- BaAu (Pm-3m): r²SCAN CIE L* 68, CIELAB a* -8, b* value 19, C*ab 20
- Mg3Pt2Sn (Pmc21): r²SCAN CIE L* 87, CIELAB a* 0.00, b* value 8, C*ab 8
- Ca2Rh4ZnAs3 (P-4m2): r²SCAN CIE L* 79, CIELAB a* 1, b* value 4, C*ab 4
- Pd7GaAs2 (I4/mmm): r²SCAN CIE L* 82, CIELAB a* 1, b* value 6, C*ab 7
- Nb5Ga (Cmmm): r²SCAN CIE L* 82, CIELAB a* 0.00, b* value 5, C*ab 5
- ScMg5Rh6 (Cmmm): r²SCAN CIE L* 79, CIELAB a* -1, b* value 4, C*ab 5
- Ba3Pt2Ag2Zn4 (P-3m1): r²SCAN CIE L* 79, CIELAB a* -2, b* value 7, C*ab 7
- Y2Rh4Ga3 (Cmce): r²SCAN CIE L* 79, CIELAB a* 1, b* value 2, C*ab 2
- Zr5Ir (C2/m): r²SCAN CIE L* 81, CIELAB a* 0.00, b* value 3, C*ab 3
- LaCu2GaGe (P4/nmm): r²SCAN CIE L* 74, CIELAB a* 1, b* value 3, C*ab 3
- SrAlBi (Pnma): r2SCAN+rVV10 CIE L* 76, CIELAB a* -2, b* value 0.00, C*ab 2
- TbAu3Al7 (R-3c): r²SCAN CIE L* 81, CIELAB a* 0.00, b* value 1, C*ab 1
- BaPd4Al8 (I4/mmm): r²SCAN CIE L* 78, CIELAB a* 1, b* value 2, C*ab 2
- La2AgAu3Si4 (P-4m2): r²SCAN CIE L* 76, CIELAB a* 0.00, b* value -3, C*ab 3
- ZrIrAl (Pnma): r²SCAN CIE L* 76, CIELAB a* 1, b* value 0.00, C*ab 1
- CaPd2Ag10 (Fmmm): r²SCAN CIE L* 85, CIELAB a* 3, b* value 11, C*ab 11
- CrNi3Sb4 (P-3m1): r²SCAN CIE L* 76, CIELAB a* 3, b* value 7, C*ab 8
- Y3ScAg4 (P4/mmm): r²SCAN CIE L* 70, CIELAB a* 7, b* value 6, C*ab 9
- Y4CuSe2S (P2/m): r²SCAN CIE L* 64, CIELAB a* 4, b* value 13, C*ab 13
- BaMg10Ag2 (Fmmm): r²SCAN CIE L* 91, CIELAB a* 0.00, b* value 1, C*ab 1
- AuCdSb (F-43m): r²SCAN CIE L* 78, CIELAB a* -2, b* value -11, C*ab 11
- La2AgIn2 (C2/m): r²SCAN CIE L* 78, CIELAB a* -3, b* value 7, C*ab 8
- YPt2B2 (C2/c): r²SCAN CIE L* 72, CIELAB a* 1, b* value 7, C*ab 7
- cubic HgTe (F-43m): r2SCAN+rVV10 CIE L* 68, CIELAB a* 1, b* value 7, C*ab 7
- SrPt6Ga12 (R-3m): r²SCAN CIE L* 81, CIELAB a* 1, b* value -1, C*ab 2
- La2RuAuIn (P21/m): r²SCAN CIE L* 79, CIELAB a* 1, b* value 1, C*ab 2
- Mn2RhCu (Pmm2): r²SCAN CIE L* 80, CIELAB a* 0.00, b* value 1, C*ab 1
- Zr2Cu (I4/mmm): r²SCAN CIE L* 81, CIELAB a* -3, b* value -5, C*ab 6
- Hf2Ir (I4/mcm): r²SCAN CIE L* 76, CIELAB a* 3, b* value 0.00, C*ab 3
- VRuB (P-62m): r²SCAN CIE L* 81, CIELAB a* -2, b* value -1, C*ab 3
- MgHf4N5 (I4/m): r²SCAN CIE L* 89, CIELAB a* -5, b* value 23, C*ab 24
- Mn2WSi (P4/mmm): r²SCAN CIE L* 82, CIELAB a* -1, b* value -1, C*ab 2